When the Ti-Pt-Ag compound Ti2PtAg (P4/mmm) is calculated with DFT-PBEsol, the cell volume per atom is 15.5 A^3/atom.
When NiGaGe (P4/nmm) is calculated with DFT-PBEsol, the cell volume per atom is 14.4 A^3/atom.